According to r2SCAN + one-dimensional multiphonon theory with HSE06 coupling, substitutional Hg on the Hf site in monoclinic HfO2 (M_tot = 0 μ_B at q = 0, M_tot = 1 μ_B at q = -1) (remark: a lower electronic state was found; one vibration describes it poorly; the host also self-traps holes; near or past the s-wave limit, so it only shows fast capture; such values missed their lab check badly, and real capture can be far faster) has a hole capture cross section by direct multiphonon emission at 300 K for the defect in charge state -1 of 3.5e-14 cm².